According to rev-vdW-DF2, Ti(N(CH3)2)2Cl2 adsorbed on Si-terminated C54-TiSi2(111) precovered with 17.6 Ti per nm² (1.36 nm² cell) (remark: the program warned about an electronic state; an adsorbed state may be short-lived; it may split as it lands) has a shortest bond between an Ti atom of the adsorbate and an Ti atom of the surface of 2.71 Å, a nearest-neighbour N_ads–Ti_surf distance of 2.10 Å, a nearest-neighbour C_ads–Ti_surf distance of 2.50 Å, a nearest-neighbour H_ads–Ti_surf distance of 2.06 Å, a nearest-neighbour Cl_ads–Ti_surf distance of 2.48 Å and a longest Ti-N bond length in the adsorbate of 2.20 Å.